Relaxed structures from a DFT study of CH2CN adsorbed on Ni/Si-terminated NiSi(010) (axes b < a < c)

They can include metastable forms and reference structures, such as a clean host or a free molecule. Learned potentials proposed many of the starting structures, and made any amorphous part.

A slab (C2H2NNi40Si40), relaxed in rev-vdW-DF2 with the first 32 atoms held:
85
Lattice="11.2008 0 0 -5.6004 10.3126 0 0 0 22.5" pbc="T T F"
Ni 1.742 0.04 6
Ni 7.342 0.04 6
Si -0.473 0.931 6
Si 5.128 0.931 6
Ni 1.058 2.618 6
Ni 6.659 2.618 6
Si 3.273 3.509 6
Si 8.873 3.509 6
Ni 1.742 5.196 6
Ni 7.343 5.196 6
Si -0.473 6.087 6
Si 5.128 6.087 6
Ni 1.058 7.774 6
Ni 6.659 7.774 6
Si -2.328 8.666 6
Si 3.273 8.666 6
Si 2.328 1.647 7.682
Si 7.928 1.647 7.682
Ni -1.058 2.538 7.682
Ni 4.542 2.538 7.682
Si 0.473 4.225 7.682
Si 6.073 4.225 7.682
Ni -1.742 5.117 7.682
Ni 3.858 5.117 7.682
Si -3.273 6.803 7.682
Si 2.328 6.803 7.682
Ni -1.058 7.695 7.682
Ni 4.542 7.695 7.682
Si 0.473 9.382 7.682
Si 6.073 9.382 7.682
Ni -1.742 10.273 7.682
Ni 3.858 10.273 7.682
Ni 7.366 0.063 9.35
Si 5.181 0.97 9.288
Ni 6.686 2.643 9.347
Si 3.265 3.566 9.344
Si -0.455 6.056 9.345
Ni 6.639 7.776 9.34
Si -2.39 8.653 9.301
Si 3.245 8.689 9.313
Ni 1.715 0.055 9.365
Si -0.487 0.935 9.373
Ni 1.03 2.633 9.356
Si 8.905 3.489 9.393
Ni 1.736 5.211 9.392
Ni 7.352 5.202 9.389
Si 5.129 6.058 9.366
Ni 1.077 7.774 9.382
Ni -1.733 10.301 10.834
Ni -1.063 7.682 10.892
Ni 4.511 7.696 10.909
Si 2.361 1.686 10.97
Ni 4.523 2.579 10.954
Si 6.08 4.214 11.031
Ni -1.752 5.097 11.042
Si -3.232 6.861 11.049
Si 0.392 9.427 10.955
Si 7.93 1.608 11.064
Si 0.424 4.157 11.06
Si 2.345 6.803 11.108
Si 6.116 9.323 11.076
Ni 3.893 10.241 11.072
Ni -1.1 2.458 11.172
Ni 3.931 5.17 11.176
Ni 1.934 0.073 12.473
Ni 6.574 2.612 12.55
Ni 1.72 5.178 12.548
Ni 7.334 5.268 12.534
Ni 0.906 7.851 12.502
Ni 7.146 0.111 12.559
Ni 1.085 2.573 12.577
Si -0.403 6.033 12.632
Si 3.011 8.713 12.613
Si 4.981 0.908 12.672
Si 3.198 3.437 12.668
Si 8.701 3.479 12.687
Si 5.302 6.26 12.737
Ni -4.259 7.896 12.749
Si -2.103 8.728 12.674
Si -0.266 0.724 12.791
N 5.263 7.63 13.901
C 4.437 8.648 13.895
C 4.782 9.998 14.406
H 9.499 0.195 14.828
H 5.625 9.995 15.113

A slab (C2H2NNi40Si40), relaxed in rev-vdW-DF2 with the first 32 atoms held:
85
Lattice="11.2008 0 0 -5.6004 10.3126 0 0 0 22.5" pbc="T T F"
Ni 1.742 0.04 6
Ni 7.342 0.04 6
Si -0.473 0.931 6
Si 5.128 0.931 6
Ni 1.058 2.618 6
Ni 6.659 2.618 6
Si 3.273 3.509 6
Si 8.873 3.509 6
Ni 1.742 5.196 6
Ni 7.343 5.196 6
Si -0.473 6.087 6
Si 5.128 6.087 6
Ni 1.058 7.774 6
Ni 6.659 7.774 6
Si -2.328 8.666 6
Si 3.273 8.666 6
Si 2.328 1.647 7.682
Si 7.928 1.647 7.682
Ni -1.058 2.538 7.682
Ni 4.542 2.538 7.682
Si 0.473 4.225 7.682
Si 6.073 4.225 7.682
Ni -1.742 5.117 7.682
Ni 3.858 5.117 7.682
Si -3.273 6.803 7.682
Si 2.328 6.803 7.682
Ni -1.058 7.695 7.682
Ni 4.542 7.695 7.682
Si 0.473 9.382 7.682
Si 6.073 9.382 7.682
Ni -1.742 10.273 7.682
Ni 3.858 10.273 7.682
Si 5.187 0.976 9.286
Si 3.267 3.56 9.348
Si -0.47 6.048 9.349
Si 5.158 6.044 9.339
Ni 6.653 7.779 9.346
Si -2.388 8.656 9.296
Si 3.216 8.711 9.28
Ni 1.712 0.052 9.362
Ni 7.368 0.079 9.36
Si -0.502 0.929 9.397
Ni 1.025 2.626 9.361
Ni 6.693 2.647 9.364
Si 8.903 3.496 9.397
Ni 1.726 5.201 9.381
Ni 7.355 5.208 9.4
Ni 1.061 7.775 9.356
Ni 4.496 7.695 10.794
Ni -1.707 10.291 10.829
Ni -1.054 7.686 10.869
Si 2.378 1.677 10.958
Ni 4.535 2.574 10.966
Si 0.417 9.416 10.963
Si 7.923 1.594 11.099
Si 0.407 4.168 11.054
Si 6.087 4.222 11.056
Ni -1.784 5.115 11.072
Ni 3.936 5.177 11.131
Si 2.328 6.788 11.054
Si -3.243 6.903 11.105
Si 6.13 9.288 11.093
Ni 3.903 10.225 11.128
Ni -1.125 2.481 11.185
Ni 1.971 0.081 12.452
Ni 1.101 2.582 12.549
Ni 1.716 5.186 12.525
Ni 0.918 7.821 12.491
Ni 7.213 0.046 12.589
Ni 6.556 2.602 12.574
Si 3.2 3.471 12.637
Ni 7.248 5.338 12.603
Si -0.413 6.036 12.642
Si 3.049 8.602 12.619
Si 5.047 0.852 12.657
Si 8.636 3.536 12.684
Si 5.184 6.41 12.685
Si -2.077 8.716 12.675
Si -0.239 0.737 12.768
Ni -4.263 7.957 12.899
N 4.349 7.8 13.634
C 5.418 8.575 13.942
C 5.158 9.945 14.431
H 4.168 10.071 14.902
H 0.359 0.005 15.082

A slab (C2H2NNi40Si40), relaxed in rev-vdW-DF2 with the first 32 atoms held:
85
Lattice="11.2008 0 0 -5.6004 10.3126 0 0 0 22.5" pbc="T T F"
Ni 1.742 0.04 6
Ni 7.342 0.04 6
Si -0.473 0.931 6
Si 5.128 0.931 6
Ni 1.058 2.618 6
Ni 6.659 2.618 6
Si 3.273 3.509 6
Si 8.873 3.509 6
Ni 1.742 5.196 6
Ni 7.343 5.196 6
Si -0.473 6.087 6
Si 5.128 6.087 6
Ni 1.058 7.774 6
Ni 6.659 7.774 6
Si -2.328 8.666 6
Si 3.273 8.666 6
Si 2.328 1.647 7.682
Si 7.928 1.647 7.682
Ni -1.058 2.538 7.682
Ni 4.542 2.538 7.682
Si 0.473 4.225 7.682
Si 6.073 4.225 7.682
Ni -1.742 5.117 7.682
Ni 3.858 5.117 7.682
Si -3.273 6.803 7.682
Si 2.328 6.803 7.682
Ni -1.058 7.695 7.682
Ni 4.542 7.695 7.682
Si 0.473 9.382 7.682
Si 6.073 9.382 7.682
Ni -1.742 10.273 7.682
Ni 3.858 10.273 7.682
Ni 7.375 0.031 9.338
Si 5.203 0.922 9.283
Ni 1.025 2.634 9.345
Ni 6.684 2.646 9.333
Si 3.218 3.56 9.288
Ni 7.372 5.205 9.349
Si -2.365 8.622 9.336
Ni 1.715 0.031 9.376
Si -0.479 0.943 9.357
Si 8.897 3.506 9.382
Ni 1.726 5.229 9.377
Si -0.476 6.084 9.363
Si 5.125 6.138 9.359
Ni 1.077 7.78 9.396
Ni 6.656 7.785 9.396
Si 3.302 8.646 9.388
Ni 4.529 2.563 10.8
Ni -1.74 10.261 10.85
Si 2.396 1.685 10.941
Si 7.901 1.631 11.017
Si 6.058 4.253 10.971
Ni 3.898 5.151 11.01
Ni -1.061 7.666 11.02
Si 0.412 9.406 10.995
Ni 3.865 10.27 11.016
Ni -1.099 2.526 11.112
Si 0.458 4.179 11.058
Ni -1.689 5.081 11.066
Si -3.243 6.722 11.076
Si 2.352 6.825 11.091
Si 6.058 9.376 11.11
Ni 4.496 7.723 11.187
Ni 1.899 0.117 12.501
Ni 6.422 2.629 12.471
Ni 1.222 2.666 12.55
Ni 1.813 5.173 12.535
Ni 7.077 0.18 12.581
Si -0.251 0.972 12.633
Si 3.386 3.434 12.645
Ni 7.391 5.048 12.602
Si -0.308 6.051 12.64
Ni 6.726 7.779 12.571
Ni 1.036 7.879 12.555
Si -2.353 8.634 12.64
Si 4.861 0.973 12.657
Si 5.304 6.016 12.665
Si 3.111 8.847 12.798
Si 8.637 3.099 12.936
C 9.603 0.742 13.987
N 8.798 1.747 14.126
C 3.785 9.662 14.485
H 4.722 9.178 14.799
H 3.017 9.588 15.269

A slab (C2H2NNi40Si40), relaxed in rev-vdW-DF2 with the first 32 atoms held:
85
Lattice="11.2008 0 0 -5.6004 10.3126 0 0 0 22.5" pbc="T T F"
Ni 1.742 0.04 6
Ni 7.342 0.04 6
Si -0.473 0.931 6
Si 5.128 0.931 6
Ni 1.058 2.618 6
Ni 6.659 2.618 6
Si 3.273 3.509 6
Si 8.873 3.509 6
Ni 1.742 5.196 6
Ni 7.343 5.196 6
Si -0.473 6.087 6
Si 5.128 6.087 6
Ni 1.058 7.774 6
Ni 6.659 7.774 6
Si -2.328 8.666 6
Si 3.273 8.666 6
Si 2.328 1.647 7.682
Si 7.928 1.647 7.682
Ni -1.058 2.538 7.682
Ni 4.542 2.538 7.682
Si 0.473 4.225 7.682
Si 6.073 4.225 7.682
Ni -1.742 5.117 7.682
Ni 3.858 5.117 7.682
Si -3.273 6.803 7.682
Si 2.328 6.803 7.682
Ni -1.058 7.695 7.682
Ni 4.542 7.695 7.682
Si 0.473 9.382 7.682
Si 6.073 9.382 7.682
Ni -1.742 10.273 7.682
Ni 3.858 10.273 7.682
Ni 6.653 2.622 9.347
Si 8.86 3.519 9.337
Ni 1.761 5.215 9.346
Si -0.448 6.08 9.338
Si 5.131 6.088 9.349
Ni 6.646 7.777 9.332
Si -2.36 8.681 9.325
Ni 7.341 0.05 9.378
Ni 1.74 0.058 9.356
Si -0.479 0.927 9.367
Si 5.098 0.946 9.371
Ni 1.049 2.627 9.375
Si 3.264 3.517 9.35
Ni 7.341 5.208 9.371
Ni 1.071 7.79 9.389
Si 3.273 8.684 9.356
Ni -1.086 7.688 10.94
Si 7.957 1.647 11.027
Ni 4.501 2.549 11.037
Ni -1.076 2.559 11.005
Si 6.08 4.185 11.031
Si 0.457 4.26 11.005
Ni -1.726 5.124 11.026
Ni 3.881 5.124 11.041
Ni 4.534 7.69 11.026
Si 6.087 9.34 10.994
Si 0.39 9.408 11.007
Si 2.309 1.647 11.075
Si -3.289 6.838 11.061
Si 2.363 6.805 11.074
Ni -1.794 10.273 11.067
Ni 3.917 10.271 11.123
Ni 7.279 0.092 12.513
Ni 0.998 7.828 12.5
Ni 6.667 2.626 12.572
Ni 1.028 2.699 12.55
Ni 1.698 5.244 12.584
Ni 7.388 5.209 12.555
Si 5.297 6.017 12.597
Ni -3.84 10.306 12.629
Si 5.166 0.919 12.699
Si -0.433 0.997 12.748
Si 3.174 3.515 12.693
Si 8.798 3.466 12.692
Si -0.449 6.099 12.681
Si -2.314 8.557 12.684
Si 3.128 8.683 12.696
Ni 6.63 7.836 12.773
C 5.469 8.844 13.949
N -5.368 10.1 13.876
C 4.121 8.498 14.404
H 4.006 7.46 14.744
H 3.683 9.213 15.119

A slab (C2H2NNi40Si40), relaxed in rev-vdW-DF2 with the first 32 atoms held:
85
Lattice="11.2008 0 0 -5.6004 10.3126 0 0 0 22.5" pbc="T T F"
Ni 1.742 0.04 6
Ni 7.342 0.04 6
Si -0.473 0.931 6
Si 5.128 0.931 6
Ni 1.058 2.618 6
Ni 6.659 2.618 6
Si 3.273 3.509 6
Si 8.873 3.509 6
Ni 1.742 5.196 6
Ni 7.343 5.196 6
Si -0.473 6.087 6
Si 5.128 6.087 6
Ni 1.058 7.774 6
Ni 6.659 7.774 6
Si -2.328 8.666 6
Si 3.273 8.666 6
Si 2.328 1.647 7.682
Si 7.928 1.647 7.682
Ni -1.058 2.538 7.682
Ni 4.542 2.538 7.682
Si 0.473 4.225 7.682
Si 6.073 4.225 7.682
Ni -1.742 5.117 7.682
Ni 3.858 5.117 7.682
Si -3.273 6.803 7.682
Si 2.328 6.803 7.682
Ni -1.058 7.695 7.682
Ni 4.542 7.695 7.682
Si 0.473 9.382 7.682
Si 6.073 9.382 7.682
Ni -1.742 10.273 7.682
Ni 3.858 10.273 7.682
Si 5.16 0.929 9.335
Ni 1.047 2.625 9.322
Si 3.226 3.518 9.311
Si 5.14 6.116 9.324
Ni 1.038 7.779 9.341
Ni 1.736 0.055 9.384
Ni 7.355 0.061 9.374
Si -0.471 0.921 9.353
Ni 6.683 2.638 9.389
Si 8.875 3.528 9.35
Ni 1.716 5.202 9.376
Ni 7.357 5.206 9.357
Si -0.48 6.061 9.377
Ni 6.664 7.789 9.35
Si -2.334 8.668 9.352
Si 3.257 8.691 9.35
Ni 4.523 2.554 10.919
Ni 3.844 5.148 10.949
Si 2.34 1.704 11.041
Ni -1.067 2.514 10.967
Si 6.004 4.282 10.986
Si -3.248 6.766 11.035
Si 2.315 6.821 11.022
Ni -1.067 7.668 11.025
Ni 4.501 7.711 11.006
Si 0.447 9.362 11.025
Si 6.043 9.366 11.028
Ni -1.732 10.286 10.996
Si 7.958 1.665 11.088
Si 0.517 4.123 11.109
Ni -1.706 5.072 11.124
Ni 3.884 10.307 11.101
Ni 1.768 0.06 12.483
Ni 6.559 2.71 12.489
Ni 6.641 7.781 12.534
Ni 7.303 0.071 12.557
Si 5.186 0.931 12.604
Ni 1.814 5.234 12.578
Ni 7.243 5.25 12.561
Ni 1.057 7.813 12.588
Si -2.423 8.627 12.626
Si -0.334 0.931 12.709
Si 3.351 3.527 12.65
Si -0.323 6.049 12.653
Si 5.105 6.071 12.682
Si 3.176 8.652 12.668
Ni 1.246 2.658 12.784
Si 8.709 3.53 12.763
N -1.604 3.061 14.12
C -0.573 2.247 14.153
C 0.649 2.437 14.829
H 1.265 1.572 15.086
H 0.76 3.328 15.455
